Computed values

formula, symmetry, case, theory, result, measured
BiLaO₃, "C2/m, monoclinic", -, LAK, density 6.85 g/cm³, -
SnAlInMgSb₄, "I-4, tetragonal", non-spin-polarized, r2SCAN+rVV10, density 4.86 g/cm³; cohesive energy 3.04 eV/atom, -
V6Mo5Ru, Immm, -, r2SCAN, density 8.69 g/cm³; energy above competing phases -1 meV/atom; cohesive energy 5.41 eV/atom; states at Fermi level 0.55 per eV per atom, -
ordered CuGa₀.₅Al₀.₅O₂, "R-3m, rhombohedral", -, r2SCAN, density 5.75 g/cm³; energy above competing phases 10 meV/atom; cohesive energy 5.09 eV/atom, -
Na2Sc6S9, P-31m, -, r2SCAN, density 2.89 g/cm³; energy above competing phases 37 meV/atom; cohesive energy 5.20 eV/atom; states at Fermi level 0.29 per eV per atom, -
In₂RhMg, "Cmcm, orthorhombic", -, r2SCAN, density 7.39 g/cm³; energy above competing phases 19 meV/atom; cohesive energy 3.39 eV/atom; states at Fermi level 0.35 per eV per atom, -
SrCdPF, P4/nmm, -, r2SCAN+rVV10, density 5.22 g/cm³; energy above competing phases 31 meV/atom; cohesive energy 3.97 eV/atom, -
Ti₄NiTe₈, "P3m1, trigonal", -, r2SCAN, density 6.25 g/cm³; energy above competing phases 43 meV/atom; cohesive energy 3.93 eV/atom; states at Fermi level 0.34 per eV per atom, -
HfLi₂Te₃, "C2/m, monoclinic", -, r2SCAN+rVV10, density 6.23 g/cm³; energy above competing phases 20 meV/atom; cohesive energy 3.97 eV/atom, -
CdNiSi2O6, C2/c, -, r2SCAN+U, density 4.88 g/cm³; energy above competing phases -3 meV/atom, -
WF6, Pnma, -, r2SCAN+rVV10, density 5.24 g/cm³; energy above competing phases -532 meV/atom; cohesive energy 4.84 eV/atom, density = 4.56 g/cm³ (orthorhombic)
AuK, "Pm-3m, cubic", -, r2SCAN+rVV10, density 6.78 g/cm³; energy above competing phases 35 meV/atom; cohesive energy 2.60 eV/atom; states at Fermi level 0.03 per eV per atom, -
HfSr₂GeO₆, "I4/m, tetragonal", -, r2SCAN, density 7.06 g/cm³; energy above competing phases 7 meV/atom; cohesive energy 6.17 eV/atom, -
Ac2NiPdIn, Amm2, -, r2SCAN, density 9.17 g/cm³; energy above competing phases 23 meV/atom; cohesive energy 4.23 eV/atom; states at Fermi level 0.61 per eV per atom, -
NiFe₂K, "Cmcm, orthorhombic", -, r2SCAN, density 3.57 g/cm³; cohesive energy 3.03 eV/atom; states at Fermi level 0.626 per eV per atom, -
SeO3, R-3, -, r2SCAN+rVV10, density 4.58 g/cm³; energy above competing phases 157 meV/atom; cohesive energy 3.24 eV/atom, SeO3 (P-421c): density = 3.44 g/cm³
CoMnAs₂, "P-3m1, trigonal", -, r2SCAN, density 7.09 g/cm³; energy above competing phases 3 meV/atom; cohesive energy 3.76 eV/atom; states at Fermi level 0.32 per eV per atom, -
BeLiSb, "F-43m, cubic", -, r2SCAN+rVV10, density 4.54 g/cm³; energy above competing phases -13 meV/atom; cohesive energy 3.11 eV/atom, -
TiGe6NbMoF24, P-1, -, r2SCAN+U+rVV10, density 3.92 g/cm³; energy above competing phases 17 meV/atom, -
MoTmO₄Br, "C2/m, monoclinic", -, r2SCAN, density 5.67 g/cm³; energy above competing phases 8 meV/atom, -
NbNaO₃, "P-1, triclinic", -, PBEsol, density 3.97 g/cm³; energy above competing phases 53 meV/atom, "NbNaO3 (orthorhombic, Pbcm): density = 4.55 g/cm³"
RbYSn2O6, P21/c, -, r2SCAN+rVV10, density 6.05 g/cm³; energy above competing phases 67 meV/atom; cohesive energy 5.31 eV/atom, -
V4Se3S, P-6m2, -, r2SCAN, density 5.52 g/cm³; energy above competing phases 14 meV/atom; cohesive energy 4.76 eV/atom, -
Al₂Nd₂B₉, "I4/mmm, tetragonal", -, r2SCAN, density 4.68 g/cm³; energy above competing phases 40 meV/atom; states at Fermi level 0.16 per eV per atom, -